DFT results

DFT-HSE06 run on gallium aluminum oxide (Ga₂Al₄O₉) (space group P3̄c1, #165) finished: E_f = -2.74 eV per atom